Simulation summary

| Formula | Symmetry | Theory | Calculated minimum direct band gap [eV] | Orientationally averaged effective hole mass (harmonic average) [m0] |
|---|---|---|---|---|
| monoclinic Li3TaSe3S | Cm | HSEsol | 3.301 | 1.225 |